r²SCAN+rVV10 predicts that interstitial Ta in 3R-MoS2 (R3m) has a minimum Ta–S interatomic distance in charge state +3 of 2.42 Å.
r²SCAN+rVV10 gives Ta on Cd's site in wurtzite CdS (P63mc) a minimum Ta–S interatomic distance in charge state +1 of 2.41 Å and a Ta off-site displacement, q = +1 of 0.04 Å.